DFT results

According to HSE06, KTlSO4 (P21/m) has a calculated smallest direct gap of 5.89 eV, a bandgap calculated with spin–orbit coupling (SOC) of 5.60 eV and a calculated direct band gap with SOC of 5.60 eV.